Computed values

Within PBEsol on r2SCAN geometries, amorphous Ir₄₅Ta₅₅ with one Ir atom replaced by W (arithmetic mean over sites) (remark: not checked against measurements; a learned potential made the glass; only 2 sites gave a value; sites were chosen for an easy hop of the host's atom) is found to have a binding energy to a neighbouring Ir vacancy (positive if they attract) of -0.19 eV and a barrier to hop into a neighbouring Ir vacancy of 1.03 eV.